Computed values

## Zr3W3Al2C4 (P-3m1, no. 164), neutral C-on-Al antisite defect, simulation box of 48 atoms
HSE06 results
average DOS within approximately ±0.4 eV of the Fermi level: 0.309 states/eV per atom

## TiMoS2Te2 (P-6m2, no. 187), In substituting for Mo, on 1 of 4 sublattice sites
MACE-MPA-0 (machine-learned potential) results
remark: doubtful: it includes the strain energy of another functional's geometry
substitutional energy: 2.55 eV

## SiGe3N4O2 (P1), neutral O vacancy (next to 2 Ge), 30-atom cell
r2SCAN results
average nearest-neighbor outward relaxation at the defect site: -0.267 Å
maximum host-atom displacement: 0.303 Å

## MnFe2Ni (P3m1, no. 156), (11-20) surface, t_film = 6.1 Å
r2SCAN+rVV10 results
average DOS within approximately ±0.2 eV of the Fermi level: 0.740 states/eV per atom
spin polarization around the Fermi energy: -60.26 %
max. atomic spin moment ms: 4.200 μB

## In6GaSb7 (P1, no. 1), neutral interstitial O, 28-atom host supercell, chemical potentials taken from the elemental phases
MACE-MPA-0 (machine-learned potential) results
ΔEf: -1.40 eV

## Ba4SiGe (R-3m)
rev-vdW-DF2 results
remark: doubtful: it includes the strain energy of another functional's geometry
enthalpy of formation: -0.37 eV/atom

## Nb2Ru (P-3m1), (10-10) surface, 7.8 Å film
r2SCAN+SOC results
remark: doubtful: it includes the strain energy of another functional's geometry
surface energy per unit area: 2.74 J m-2

## PtTa2S4Se2 (C2/m, no. 12)
optB86b-vdW results
average DOS within approximately ±0.4 eV of the Fermi level: 0.154 states/eV per atom

## Y2ScAlO6 (R-3, no. 148), (11-20) surface, t_film = 5.5 Å
HSE03 results
calculated energy gap: 4.77 eV

## Rb2CaSn (Cmcm, no. 63)
SG4 results
calculated energy gap: 0.00 eV

## PdNb2S4Se2 (C2/m, no. 12)
vdW-DF3-opt2 results
enthalpy of formation: -0.91 eV/atom

## ordered Hf0.125Zr0.25Ti0.625N (R3m, no. 160), C substituting for N (site 3 of 8), x_C = 12.5%
PBEsol results
average DOS within approximately ±0.4 eV of the Fermi level: 0.363 states/eV per atom

## CsCdN3O6 (R3, no. 146), S substituting for N, x_S = 16.7%
r2SCAN results
calculated maximum bandgap in the neighbourhood of the Fermi energy: 1.162 eV
calculated energy gap between occupied and unoccupied states: 1.162 eV

## ScZrZn2 (P4/mmm, no. 123), (110) surface, t_film = 9.2 Å
PBEsol results
average DOS within approximately ±0.2 eV of the Fermi level: 0.916 states/eV per atom

## Ti2InN MAX phase, Sn substituting for In, on 1 of 8 sublattice sites
HSE06 results
substitutional energy: 0.07 eV

## Ta2Ru5As (Pbam, no. 55), (100) surface, t_film = 10.8 Å
r2SCAN results
surface energy per unit area: 2.71 J m-2